formula	case	method	remark	Eth for recoil ejection [eV]	minimum recoil energy for ejection over the removal energy at frozen geometry
amorphous HfO2 with 6.7 OH per nm², then modified (added HCl: 0.8 per nm²)	recoil ejection of Cl from the surface, kick along the outward normal to the Cl atom, which has 1 Cl-Hf bond to the surface and lies 1.27 Å below the highest atom, 1.19 nm² cell at 0 K	r²SCAN molecular dynamics	not checked against measurements; it probably comes clear as an ion, and the cost of making it neutral is counted; a learned potential made the glass	6.57	1.14